First-principles data

When a surface Ru atom (bonded to 9 Ru, and to 2 C of the adsorbate; 1.1 Å below the adsorbate-free surface's top heavy atom) beside intact adsorbed C2H4 on 0.25 ML O(hcp)/Ru(0001)-(2×2) (surface coverage 0.99 nm⁻²) is calculated with r2SCAN on r2SCAN+rVV10 geometries, the ground-state Bader charge of Ru is 0.08 e and the Bader charge of Ru with the core hole (hole charge included) is -0.21 e.